Simulation summary

When La₃Ti₃Al₂C₂ [Fmmm] is calculated with WC, the DOS near E_F (about ±0.4 eV) is 0.942 states/eV per atom.

When Nb₅Ga [Cmmm] is calculated with DFT (PBEsol), the lowest ω_opt(Γ) (< 0 if imaginary) is 95.45 cm^-1.